Calculated properties

compound, symmetry, system, theory, result
zincblende BeTe, -, "ε_[001] = +1.5%, uniaxial", GGA-PBEsol, "energy relative to the unstrained cell 1.114 meV/atom; uniaxial stress, positive in tension 1.193 GPa"
CaMg2Al2N4, Cm, -, PET-MAD-S 1.6 (machine-learned potential), lowest optical phonon at the zone centre (negative if imaginary) 121.1 cm⁻¹
Cd3SeSnTe3, R3m, -, PET-OMAD-S (machine-learned potential), energy of formation -0.29 eV per atom
AgGaPdPt, I4/mmm, (001) plane strained biaxially by -2%, HSE, theoretical band gap 0.00 eV
AsFTe, P3m1, -, DFT-LDA, volume 19.7 Å³ per atom
Al3BaPt, I4mm, -, HSE, volume 22.2 Å³ per atom
Hf3N4, C2/m, (001) plane strained biaxially by -1.5%, r²SCAN, longest distance from N to its first shell of neighbours 2.341 Å; strain normal to the (001) plane 0.901 %
Ta3W2N5, P-6m2, on the lattice of Ta3Nb2N5, r²SCAN, density of states within about 0.2 eV of the Fermi level 0.352 states/eV per atom